DFT results

formula, symmetry, case, functional, remark, result
amorphous In-Ga oxide (In:Ga = 3:1), -, "O atom (bonded to 2 In and 1 Ga at 1.78 to 2.18 Å), defect-free, quenched sample 2", LAK on r²SCAN geometries, such values missed their lab check; a learned potential made the glass, quadrupole coupling C_Q of ¹⁷O 4.24 MHz
saddle point for C migration into the Ta(110) surface, -, "C coverage 1.6 atoms/nm², between the most stable surface site and the most stable subsurface site up to 2.15 Å deep", rev-vdW-DF2, -, largest displacement of a host atom 0.36 Å; strain energy of the host lattice 0.81 eV
"Si(111), with one F on each top Si atom", -, "etch step (*Si)2SiF2 → the surface without it + SiF2(g) (SiF2 leaving; once the site has reacted with 1 F2), 1.15 nm² cell", HSE06-D3(BJ)//r²SCAN+rVV10, r2SCAN+rVV10 missed its lab check on barriers; a lower path may exist; an adsorbed atom starts beneath the surface, activation barrier 2.41 eV
gaseous SiMe(OEt), -, name: ethoxo(methyl)silicon, ωB97M-V//ωB97X-D3(BJ), -, Si 3p share of the orbital emptied by vertical ionization 38 %; Si 3s share of the orbital emptied by vertical ionization 27 %; C 2p share of the orbital emptied by vertical ionization 14 %; O 2p share of the orbital emptied by vertical ionization 10 %; H 1s share of the orbital emptied by vertical ionization 4 %; share of the orbital emptied by vertical ionization that lies outside the free atoms' occupied shells 4 %
the reactant complex of the gas-phase oxidative addition Ru(CH3)Cp(CO) + HCl → RuH(CH3)CpCl(CO), -, singlet, r²SCAN-D4//ωB97X-D3(BJ), not checked against measurements, enthalpy at 298 K relative to the separated reactants -49.6 kJ/mol
InGaZnO₄, P2/m, "aluminum replacing zinc adjacent to the oxygen self-interstitial, cation-ordered cell, minimum-energy defect configuration for every charge state", DD-r²SCAN, not checked against measurements, "relaxation volume (charge +1, Fermi level at the valence band top) 9.2 Å³; relaxation volume (charge +1, Fermi level at the conduction band bottom) 12.9 Å³; slope of the formation energy with tensile biaxial strain in the (001) plane (charge +1, Fermi level at the valence band top) 24 meV/%; slope of the formation energy with tensile strain under uniaxial stress along [100] (charge +1, Fermi level at the valence band top) 26 meV/%"
the gas-phase dissociative electron attachment e⁻ + InMe2(OAc) → InMe2⁻ + OAc, -, -, B2GP-PLYP-D3(BJ)//ωB97X-D3(BJ), not checked against measurements, thermochemical threshold energy at 0 K 3.33 eV
Pd_Se substitutional impurity in unsupported 2D penta-PdSe₂, -, -, dielectric-dependent range-separated hybrid r²SCAN, -, most stable charge with Fermi level in mid gap 0.00 e; highest stable charge 0.00 e; lowest stable charge -1 e